Computed values

Compound, Space group, Case, Method, Remark, Result
Rh2Si2Th, I4/mmm, -, DFT (r2SCAN), -, volumetric mass density 9.62 g/cm3; decomposition energy ΔEd (compound minus competing phases) -65 meV atom⁻¹; cohesive energy of the solid 6.37 eV atom⁻¹; total DOS at the Fermi energy 0.54 per eV per atom
Li4MoO5, C2/c, -, DFT (PBEsol), -, total magnetic moment per atom 0.00 μ_B/atom
indium tellurate (In2TeO6), P321, -, r²SCAN+rVV10, -, calculated bandgap energy 2.09 eV
Rb4CuCl5, C2/m, -, r²SCAN+rVV10, -, total magnetic moment per atom 0.00 μ_B/atom
CsPd3Sb3Sr, C2/m, -, DFT (r2SCAN), -, calculated bandgap energy 0.00 eV
Na-doped SnSe (10^18.6 cm⁻³) grown at 300 °C with an anion share of 1, -, -, VASP (PBEsol with hybrid band edges), an upper limit, decimal logarithm of the compensation charge density in cm⁻³ 12
Co2NiAl3, P-3m1, -, DFT (r2SCAN), -, enthalpy of formation -0.58 eV atom⁻¹
F2TeTh, P21/m, (100) surface plane, "HSE06, with the vacuum from r²SCAN+rVV10", -, ionisation potential at the HSE06 level 4.86 eV; hybrid-functional (HSE06) electron affinity at the most stable facet 2.47 eV
BaSrHf2O6, I-42m, -, DFT (r2SCAN), -, decomposition energy ΔEd (compound minus competing phases) 14 meV atom⁻¹
thulium oxyorthosilicate (Tm2SiO5), P21/c, -, B3LYP, 4f levels left out, calculated bandgap energy 6.66 eV
Cu5Se3Tl, P1, -, DFT (r2SCAN), -, calculated bandgap energy 0.34 eV
CaH6K2Ru, Fm-3m, (110) surface plane, r²SCAN+rVV10, -, surface formation energy 0.96 J/m²